lanthanum monosilicate (La2SiO5) (space group C2/c, #15), (001)-plane biaxial strain: +3%, cell clamped out of plane; DFT (r2SCAN); average distance from each atom to its closest neighbor: 1.928 Å; minimum first-shell distance around Si: 1.641 Å; longest Si–neighbour distance in the first coordination sphere: 1.661 Å